DFT results

- monoclinic CuKH₂O₂ in C2, #5, at a pressure of 10 GPa: DFT-PBEsol (remark: doubtful) hole mass (harmonic mean over directions) 2.570 m_e
- Mg4SnGeSi2O12 in P1, -1% biaxial strain in the (100) plane: DFT (LDA) (remark: doubtful) hole mass (harmonic mean over directions) 4.029 m_e
- tetragonal Ti₂PbSrO₆ in P4/mmm, #123, (001) plane strained biaxially by +2.4%, remaining dimensions unchanged: RPBE (remark: doubtful) hole mass (harmonic mean over directions) 1.754 m_e
- monoclinic Ga₂AlN₃ in Cc, #9, -1.5% [100] uniaxial strain: DFT-PBEsol hole mass (harmonic mean over directions) 0.509 m_e, energy relative to the unstrained cell 2.299 meV/atom, uniaxial stress, positive in tension -4.298 GPa
- CsTlIBr in P4/mmm: PBE+rVV10L hole mass (harmonic mean over directions) 0.597 m_e
- rhombohedral AlInMgO₄ in R3m, #160, +2% [11̄00] uniaxial strain: DFT-r2SCAN (remark: doubtful) hole mass (harmonic mean over directions) 2.840 m_e
- NbOBrI, ultrathin sheet, under an in-plane biaxial strain of +1.5%: DFT-PBE hole mass (harmonic mean over directions) 2.670 m_e, energy relative to the unstrained cell 3.292 meV/atom, mean in-plane stress, positive in tension 0.945 N/m
- trigonal ordered Ga₀.₅Al₀.₅N in P3m1, #156, +1.5% (0001) biaxial strain: DFT-r2SCAN hole mass (harmonic mean over directions) 0.643 m_e
- ZrGeSi2O8 in C2/m, +1.6% biaxial strain in the (001) plane: DFT-r2SCAN hole mass (harmonic mean over directions) 1.550 m_e, energy relative to the unstrained cell 6.117 meV/atom, mean in-plane stress, positive in tension 6.819 GPa
- cubic TaPb₂BiO₆ in Fm3̄m, #225: DFT-PBEsol hole mass (harmonic mean over directions) 0.318 m_e
- monoclinic VCd₂AsO₇ in C2/m, #12, 100% unlike-species pairs, C2/m ordering: DFT-PBE hole mass (harmonic mean over directions) 1.868 m_e
- rhombohedral TaLiN₂ in R3̄m, #166: mBJ (remark: doubtful) hole mass (harmonic mean over directions) 0.476 m_e
- tetragonal B₄SbAs₂P in P4̄2m, #111: revPBE hole mass (harmonic mean over directions) 0.245 m_e
- rhombohedral HfZnO₃ in R3c, #161: DFT-PBE hole mass (harmonic mean over directions) 2.675 m_e, shear modulus (Hill average) 81.69 GPa, Young's modulus (Hill average) 210.8 GPa, elastic constant C11 297.7 GPa, elastic constant C12 128.9 GPa
- monoclinic ordered In₀.₅Sc₀.₅N in Cm, #8: DFT-PBE (remark: doubtful) hole mass (harmonic mean over directions) 2.048 m_e
- cubic BAs in F-43m: DFT-r2SCAN hole mass (harmonic mean over directions) 0.217 m_e
- orthorhombic Hf₂ScKO₆ in Amm2, #38: DFT-PBEsol hole mass (harmonic mean over directions) 1.759 m_e
- ordered Cd₀.₅Zn₀.₅F₂, ultrathin sheet, uniaxial strain ε_xx = +2.4%, x ∥ shortest lattice vector: PBE+SOC (remark: doubtful) hole mass (harmonic mean over directions) 3.071 m_e
- wurtzite MgTe in P63mc, +0.5% biaxial strain in the (0001) plane: revPBE hole mass (harmonic mean over directions) 0.426 m_e, energy relative to the unstrained cell 0.261 meV/atom, mean in-plane stress, positive in tension 0.309 GPa
- cotunnite (PbCl₂), +2.25% (010) biaxial strain: SCAN (remark: doubtful) hole mass (harmonic mean over directions) 2.620 m_e
- cubic Y₂O₃ in Ia3̄, #206, (001) plane strained biaxially by +2.4%, remaining dimensions unchanged: DFT-PBEsol (remark: doubtful) hole mass (harmonic mean over directions) 1.841 m_e
- Cs2LiLaF6 in Fm-3m: BLYP (remark: doubtful) hole mass (harmonic mean over directions) 4.591 m_e
- AuCl, ultrathin sheet, under an in-plane biaxial strain of +0.5%: DFT-PBE hole mass (harmonic mean over directions) 0.561 m_e
- orthorhombic ordered AlP₀.₇₅Sb₀.₂₅ in Amm2, #38: DFT-PBE hole mass (harmonic mean over directions) 0.263 m_e